Simulation summary

r2SCAN+rVV10 with HSE06 band edges gives F replacing S in rhombohedral CdAlSbS (space group R3m, rhombohedral) (growth conditions giving the lowest defect formation energy) a formation energy with Fermi level in mid gap of 1.71 eV.

HSE gives the (101) face of tetragonal BiOSe (space group I4/mmm, tetragonal) (outermost layer Bi, subsurface O, from the bulk band edges) an ionization potential of 4.37 eV.

r2SCAN with HSE06 band edges predicts that S vacancy in AgCd2AlS4 (space group I-42m) has a transition level above valence band (+2/0) of 1.04 eV and a transition level below conduction band (+2/0) of 1.43 eV.

r2SCAN+U predicts that the (100) face of tetragonal Rb2V3O8 (space group P4bm, tetragonal) (outermost layer O, subsurface Rb) has a surface energy of 0.59 J/m².

r2SCAN+rVV10 with HSE06 band edges predicts that an interstitial H atom in hexagonal W2MoSe6 (space group P-6m2, hexagonal) has a transition level above valence band (+1/0) of 1.16 eV, a transition level below conduction band (+1/0) of 0.37 eV, a transition level above valence band (0/-1) of 1.48 eV and a transition level below conduction band (0/-1) of 0.05 eV.

r2SCAN+rVV10 with HSE06 band edges gives Cr replacing Al in tetragonal Al2TeSe2 (space group I41md, tetragonal) a unpaired electrons (charge +1) of 2, a unpaired electrons (charge 0) of 3, a unpaired electrons (charge -1) of 4 and a unpaired electrons (charge -2) of 5.

r2SCAN with HSE06 band edges predicts that Sr replacing Ag in trigonal AgAsTeO6 (space group P-31c, trigonal) (host decomposition products as atomic reservoirs) (remark: further charges may be stable) has a formation energy with Fermi level at valence band top (charge +1) of -0.82 eV and a formation energy with Fermi level at valence band top (charge 0) of 1.23 eV.

HSE predicts that S replacing N in alpha-NaFeO2-type SrHfN2 has a transition level above valence band (+1/0) of 1.19 eV and a transition level below conduction band (+1/0) of 0.00 eV.